{"compound": "Si0.5Ge0.5(100) with all dimers as OH–Si–Ge–H, alternating in orientation along the row", "system": "O atom (in O3Ru; bonded to Ru) of reacted RuO4 (split into O2Ru (on Ge and Si), O (on Si) and O (on Ge and Si)), at a coverage of 0.82/nm²", "method": "r2SCAN+rVV10", "remark": "one random arrangement of the alloy; other products may be lower", "O–Ru bond length [Å]": 1.65, "perpendicular height above the outermost heavy atom of the adsorbate-free substrate [Å]": 1.2}